DFT results

Sb2OSe2 (P4/nmm), (100) slab | r2SCAN+D4 (remark: perhaps lowered by a distortion) | γ_surf: 0.23 J m-2
barium europium fluoride BaEuF5 (C2/c) | r2SCAN (remark: the magnetic order is undecided) | net spin moment: 0.00 Bohr magnetons per atom